Calculated properties

DFT (r2SCAN) predicts that A15 GaNb$_3$ has a mass density of 8.40 g/cm^3, an energy above the convex hull of competing phases of 45 meV per atom, a cohesive energy per atom of 5.77 eV atom⁻¹ and a N(E$_F$) of 1.55 per eV per atom.
r2SCAN+rVV10 predicts that Sr2AuCdSnBi (P3m1) has a mass density of 7.94 g/cm^3, an energy above the convex hull of competing phases of 57 meV per atom, a cohesive energy per atom of 3.23 eV atom⁻¹ and a N(E$_F$) of 0.03 per eV per atom.
DFT (r2SCAN) predicts that Ag$_3$AsSn$_6$ (P2$_1$/m, no. 11) has a mass density of 6.33 g/cm^3, an energy above the convex hull of competing phases of 60 meV per atom, a cohesive energy per atom of 3.06 eV atom⁻¹ and a N(E$_F$) of 0.19 per eV per atom.
DFT (r2SCAN) gives Al$_{54}$Nb$_{13}$O$_{81}$W$_{14}$ (P321, no. 150) a mass density of 6.73 g/cm^3, an energy above the convex hull of competing phases of 43 meV per atom, a cohesive energy per atom of 6.55 eV atom⁻¹ and a N(E$_F$) of 0.10 per eV per atom.
DFT (PBEsol) gives BSTi$_2$ (P6$_3$/mmc, no. 194) a mass density of 4.47 g/cm^3, an energy above the convex hull of competing phases of 123 meV per atom and a N(E$_F$) of 0.59 per eV per atom.
r2SCAN+U predicts that ordered Hf$_{0.5}$Ti$_{0.5}$F$_3$ (Fm$\bar{3}$m, no. 225) has a mass density of 4.03 g/cm^3.
r2SCAN+U predicts that AsFe$_2$O$_5$ (P2$_1$/c, no. 14) has a mass density of 4.16 g/cm^3 and an energy above the convex hull of competing phases of 33 meV per atom.
DFT (r2SCAN) gives FeCoNi4 (Pmmm) a mass density of 9.01 g/cm^3, an energy above the convex hull of competing phases of 45 meV per atom, a cohesive energy per atom of 4.72 eV atom⁻¹ and a N(E$_F$) of 0.70 per eV per atom.